- amorphous In-Ga-Zn-O (In:Ga:Zn = 2:1:1), In atom (bonded to 6 O; 3.93 Å from the defect) at an O vacancy (charge 0; the missing O was bonded to 2 In and 2 Zn; nearest metals Zn at 1.6 Å, In at 1.9 Å, In at 2.2 Å, Zn at 2.4 Å and In at 3.5 Å): r²SCAN (remark: such values missed their lab check, which had only other elements; a learned potential made the glass) ¹¹⁵In nuclear quadrupole coupling constant (C_Q) 170 MHz, quadrupolar asymmetry parameter ηQ 0.79
- the reaction CH3CCHCCH3* → CH3CCHCCH2* + H* on Al/Ni-terminated NiAl(110): RPBE//rev-vdW-DF2 forward activation barrier from the adsorbed reactant 0.58 eV
- cyclohexa-1,3-diene on the Ru(10-15) surface, 1.69 nm² cell, chd: 1,3-cyclohexadiene: r2SCAN+rVV10//rev-vdW-DF2 (remark: not checked against measurements; at best metastable in rev-vdW-DF2; a forced packing, past saturation) coverage-averaged adsorption energy at 4.1/nm², per adsorbate, negative when stable -1.62 eV
- gas-phase dissociative ionization e⁻ + AlMe2(iPr) → AlMe(iPr)⁺ + CH3 + 2 e⁻: r2SCAN-D4//ωB97X-D3(BJ) (remark: not checked against measurements) 0 K thermochemical threshold energy 9.39 eV